Calculated properties

Calculations on PbCrF6 in R-3m with WC yield a ΔEf of -2.65 eV/atom.